Q: What does GGA-PBEsol give for Cs2AgSbCl6 double perovskite in Fm-3m?
A: The lowest optical-branch frequency at the BZ center (negative for an imaginary mode) is 19.05 cm⁻¹, the average ε∞ is 4.856, the n∞ (orientational average) is 2.204 and the ne − no is 0.000.